First-principles data

Cl1 Cs1 F1 (space group I4/mmm, #139)
functional: LDA
remark: doubtful: it includes the strain energy of another functional's geometry
formation enthalpy: -2.03 eV atom⁻¹

Y2CI2 (space group R-3m), sheet, 1 layer
functional: rVV10
formation enthalpy: -1.18 eV atom⁻¹

C5 Sn3 (space group P-43m, #215)
functional: PBEsol
formation enthalpy: 1.14 eV atom⁻¹

Cd1 K1 P2 Rb3 (space group R3m, #160)
functional: PET-OMat-S (machine-learned potential)
formation enthalpy: -0.33 eV atom⁻¹

Br2 Cl1 In1 Sr1 (space group P2₁/m, #11)
functional: vdW-DF3-opt2
remark: doubtful: it includes the strain energy of another functional's geometry
formation enthalpy: -1.88 eV atom⁻¹

C3 Sc2 W2 (space group C2/m, #12)
functional: r²SCAN+SOC
remark: doubtful: it includes the strain energy of another functional's geometry
formation enthalpy: -0.56 eV atom⁻¹

Al5 Co4 Zn1 (space group P4/mmm, #123)
functional: PBEsol
formation enthalpy: -0.48 eV atom⁻¹

C2 N2 S4 Sc5 Y3 (space group Cm, #8)
functional: PET-OMat-S (machine-learned potential)
formation enthalpy: -1.62 eV atom⁻¹

Co1 Mn2 Ta2 V1 (space group Cmcm, #63)
functional: rSCAN
remark: doubtful: it includes the strain energy of another functional's geometry
formation enthalpy: -0.07 eV atom⁻¹

Co1 Rh1 Ti1 (space group P2/c, #13)
functional: r²SCAN
remark: doubtful: it relaxed to a cell whose proportions differ from the given one's by over 8%
formation enthalpy: -0.46 eV atom⁻¹

Al6 Gd2 Y1 Zn6 (space group Fmmm, #69)
functional: PBEsol
formation enthalpy: -0.43 eV atom⁻¹

Ag3In2GaSe6 (space group C2/m)
functional: PBEsol
formation enthalpy: -0.31 eV atom⁻¹